Calculated properties

compound & space group & system & theory & result \\
\hline
hexagonal InN & - & +2.25% shear, axes [11-20] and [0001] & PET-OMAD-S (machine-learned potential) & strain energy Es 1.078 meV atom⁻¹; shearing stress 0.983 GPa \\
tin zinc sulfide SnZnS2 & Pm & -1.5% (010) biaxial strain & rev-vdW-DF2 & strain energy Es 1.975 meV atom⁻¹; mean in-plane normal stress in the tension-positive convention -0.768 GPa \\